According to r²SCAN, WAl4 (Cm) ([001] axis strained uniaxially by +1%) has a lattice parameter a of 5.236 Å, a length of lattice vector b of 17.64 Å, a lattice parameter c of 5.251 Å, a density of 6.086 g/cc, an average nearest-neighbor distance of 2.610 Å and a minimum distance from Al to its nearest neighbors of 2.541 Å. In experiments on unstrained WAl4 (Cm), the density is 6.04 g/cm³ (X-ray). At the GGA-PBEsol level, Zr3Mn8Si (P3m1) shows a volume of 13.1 A^3/atom. At the DFT-LDA level, InScO3 (P6_3/mmc) shows a calculated band-gap energy of 2.41 eV. At the GGA-PBE level, FePtNi6 (P4/mmm) ([110] axis strained uniaxially by +3%) shows an average transverse strain of -0.884 %.